formula & space group & system & functional & remark & result \\
\hline
SnGe$_2$SiO$_8$ & C2/m, monoclinic & +1% strain applied along the [001] axis & HSE06@PBE & - & calculated direct band gap 3.698 eV \\
Cd$_4$Se$_3$Te & P3m1, trigonal & -3% strain applied along the [0001] axis & rev-vdW-DF2 & doubtful: the gap is so narrow that the bands may be crossed or inverted & calculated band gap 0.1 eV \\
TiSiO$_4$ & Cmmm, orthorhombic & -1% strain applied along the [001] axis & DFT (PBE) & - & mean atomic volume 9 Å3/atom \\
Mn$_2$FeCo$_3$Ni$_6$ & Pmm2, orthorhombic & - & MEAM (force field) & without LO-TO splitting & highest Γ-point phonon frequency 306 cm^-1 \\
CoNi$_3$ & R$\bar{3}$m, rhombohedral & +3% equibiaxial strain in (0001), other strain components zero & PET-OMat-S (machine-learned potential) & - & E$_{strained}$ − E$_{unstrained}$ 26.75 meV per atom; mean biaxial stress (tension positive) 12.36 GPa \\
MnHg$_2$Te$_3$ & Cm, monoclinic & [010], [001] shear strain component = +4.5% & DFT (r2SCAN) & - & largest atomic spin magnetic moment 4.245 Bohr magnetons \\
ZnScAlO4 & Imma & - & DFT (PBEsol) & - & lowest zone-centre optic mode frequency (negative when imaginary) 129.3 cm^-1; mean clamped-ion dielectric constant 4.091; n$_∞$ (orientational average) 2.023 \\
Sc$_3$InAlN$_5$ & C2/c, monoclinic & - & DFT (PBE) & - & mean atomic volume 11 Å3/atom \\
Hf$_{10}$NiBi$_5$ & I422, tetragonal & - & DFT (PBE) & - & formation enthalpy -0.1 eV per atom \\
Ni$_9$Al$_3$C & P4/mmm, tetragonal & (001) plane strained biaxially by -1.2% & PET-OMat-S (machine-learned potential) & - & E$_{strained}$ − E$_{unstrained}$ 2.517 meV per atom; mean biaxial stress (tension positive) -3.101 GPa \\
InSc$_3$N$_4$ & Cmmm, orthorhombic & - & DFT (PBE) & - & mean atomic volume 12 Å3/atom \\
CuPt-type Ga$_2$AsSb & - & at p = 4.5 GPa & DFT (PBE) & - & unit-cell parameter a 4.138 Å; unit-cell edge length c 20.30 Å; density ρ 5.564 g/cm3; avg. NN distance r$_{NN}$ 2.491 Å; minimum first-shell distance around Ga 2.444 Å; distance from gallium to the furthest atom in its first coordination sphere 2.620 Å \\